First-principles data

Crystal & Space group & Functional & E$_{mix}$ (ref. SiO$_{2}$ and GeO$_{2}$, both I$\bar{4}$2d) [meV per atom] \\
\hline
tetragonal SiGe$_{3}$O$_{8}$ & P$\bar{4}$ & PET-OMAD-S (machine-learned potential) & 8.805 \\
tetragonal SiGeO$_{4}$ & I$\bar{4}$ & RPA@r2SCAN & 8.725 \\